LDA run on PtYP (P-6m2, #187) finished: DOS near E_F (about ±0.2 eV) = 0.396 states/eV per atom, average electron speed at the Fermi level = 5.298 10⁵ m/s
BEEF-vdW run on AlLiNiSc (F-43m, #216) finished: DOS near E_F (about ±0.2 eV) = 0.933 states/eV per atom, average electron speed at the Fermi level = 2.559 10⁵ m/s, G_Hill = 51.50 GPa, E_VRH = 129.4 GPa, elastic stiffness c11 = 142.9 GPa, elastic stiffness c12 = 61.27 GPa
rSCAN run on LaC2 (Fm-3m, #225), using the LaN2 cell parameters finished: DOS near E_F (about ±0.2 eV) = 0.834 states/eV per atom, average electron speed at the Fermi level = 5.432 10⁵ m/s
PBEsol+SOC run on Pt3Mo (Pm-3m, #221), ε_biax = +1.5% in the (001) plane, all other strains zero finished: DOS near E_F (about ±0.2 eV) = 1.110 states/eV per atom, largest atomic spin magnetic moment = 1.256 μB, maximum magnitude of the site-projected orbital moment = 0.035 μB
PBEsol run on Ga4Ti5Hf (P4/m, #83) finished: DOS near E_F (about ±0.2 eV) = 1.066 states/eV per atom
PBEsol run on Ag4Au4Si (I4/mmm, #139) finished: DOS near E_F (about ±0.2 eV) = 0.290 states/eV per atom
TM run on Cu3Pt (P4/nmm, #129), ε_biax = +2.4% in the (001) plane, all other strains zero finished: DOS near E_F (about ±0.2 eV) = 0.510 states/eV per atom
r2SCAN run on AlAg2Cu5 (C2/m), on the lattice of AlNi2Cu5 finished: DOS near E_F (about ±0.2 eV) = 0.269 states/eV per atom
r2SCAN run on V2NbZrGe2 (P4mm, #99) finished: DOS near E_F (about ±0.2 eV) = 0.399 states/eV per atom
HSE06 run on MnHf4 (I4/m, #87), using the Ta4Mn cell parameters finished: DOS near E_F (about ±0.2 eV) = 0.630 states/eV per atom
rSCAN run on NiCoAl3 (P3m1, #156) finished: DOS near E_F (about ±0.2 eV) = 0.544 states/eV per atom
PBEsol run on Cr3Si-type Nb3Sb (remark: doubtful: the average over energy may be far from the value at the Fermi level itself, and can even change the other way) finished: DOS near E_F (about ±0.2 eV) = 0.583 states/eV per atom